MoN [P63/mmc] was studied in r2SCAN+SOC, where its density of states within about 0.4 eV of the Fermi energy equals 0.408 states/eV per atom.
Ba2SrFeSn2O9 [P3m1] was studied in MS-PBEl, where its density of states within about 0.4 eV of the Fermi energy equals 0.091 states/eV per atom, its spin polarization around the Fermi energy equals 96.62 % and its largest local magnetic moment (spin contribution) equals 3.423 Bohr magnetons.